Simulation summary

Within r²SCAN+U, the NiIn(BO₃)₂ (011) surface (space group P1̄, triclinic) (top layer O, then O and NiInB₂O₂) is found to have a position of filled surface states above the valence band edge of 0.15 eV and a tensile surface stress τ averaged over in-plane directions of 1.5 N/m.
Within r²SCAN+rVV10, the Sb₈Se₃S₉ (011̄) surface (space group P1̄, triclinic) (top layer 2 S, then Se) is found to have a position of filled surface states above the valence band edge of 0.12 eV and a tensile surface stress τ averaged over in-plane directions of 0.2 N/m.